Formula & Space group & Method & Longitudinal sound speed in the polycrystalline material [km/s] & v$_t$ (polycrystal) [km/s] & θ$_D$ from elastic constants [K] \\
\hline
CsVSe$_2$ & C2/c & DFT (PBEsol) & 2.531 & 1.344 & 141.2 \\